ruthenium monosilicide (RuSi) (Pm-3m), in tension along [110], other stresses relaxed / GGA-PBEsol (remark: not checked against measurements; in r2SCAN an instability sets in before the peak) / engineering strain corresponding to the ideal tensile strength 25 %
iridium oxide (IrO$_{2}$) (P4$_{2}$/mnm), rutile-type structure, in tension along [100], other stresses relaxed / r²SCAN (remark: not checked against measurements; run without spin, though a magnetic state lies lower at the highest stress) / engineering strain corresponding to the ideal tensile strength 32.5 %
gallium nitride (GaN) (P6$_{3}$mc), wurtzite structure, in tension along [2-1-13], other stresses relaxed / r²SCAN (remark: not checked against measurements) / engineering strain corresponding to the ideal tensile strength 20 %
tantalum nitride (TaN) (P-6m2), WC-type structure, in tension along [0001], other stresses relaxed / r²SCAN (remark: not checked against measurements; in r2SCAN an instability sets in before the peak) / engineering strain corresponding to the ideal tensile strength 32.5 %